DFT results

crystal, space group, method, remark, relative energy vs. the Ibam polymorph [meV/atom]
tetragonal SiSe2, "I-42d, no. 122", PET-OMat-S (machine-learned potential), doubtful: it includes the strain energy of another functional's geometry, 12.27
SiS2, Pa-3, PET-OMat-S+D3(BJ) (machine-learned potential), -, 386.1